We ran SevenNet-l3i5 (machine-learned potential) on the (11-20) surface plane of Al1 As2 B1 in No. 160 (7.4 Å film) and found that its γ_surf is 0.42 J/m^2.
When ordered Sn0.25Ge0.25Si0.5O2 in No. 1 is calculated with HSE06 hybrid DFT (remark: doubtful: it includes the strain energy of another functional's geometry), the ΔE_mix vs. C2 GeSiO4 and C2 SnSiO4 is -6.557 meV/atom.